Compound & Symmetry & System & Theory & Remark & Eem^vert (e⁻ capture, initial q = +2) [eV] & Vertical photoionisation energy for electron release from charge state +1 [eV] \\
\hline
monoclinic HfO2 & P21/c & S on O's site, on the O site with 3 Hf neighbours at a mean 2.08 Å, net spin 0 μB at charge +2 and 1 μB at charge +1 & HSE06 hybrid DFT & it has rearranged away from the named sites; one charge is never the lowest (negative U); such energies were too low in their lab check & 0.93 & 5.56 \\